Computed values

crystal & system & theory & remark & result \\
\hline
InGaZnO4 quenched into the amorphous state at 270 K ps⁻¹ & O atom (neighbours In at 2.03 Å (which has 5 O), In at 2.04 Å (5 O), In at 2.36 Å (6 O); 3.99 Å from the defect) at an O vacancy (charge 0; the missing O was bonded to 1 In, 1 Ga and 2 Zn; nearest metals In at 1.6 Å, Zn at 1.8 Å, Ga at 2.3 Å, Zn at 2.8 Å and Ga at 3.4 Å) & HSE06 ΔSCF on r²SCAN geometries & not checked against measurements; a learned potential made the glass & ΔBE(O 1s) relative to the O mean in the defect-free film -1.06 eV \\
a-Al2O3 on bixbyite-type In2O3(001) & O atom (bonded to 4 In at 2.15 to 2.22 Å; 4.2 Å from the defect's centre; 2.7 Å into the bixbyite In2O3 from the interface) at an O vacancy with added 2 F (charge 0; 0.8 Å into the amorphous Al2O3 from the interface) in a stack & HSE06 ΔSCF & atoms' shifts narrowly missed their lab check; one small model of the interface; includes a wider rearrangement of the stack & defect-induced shift in the O 1s binding energy of the same atom 0.43 eV \\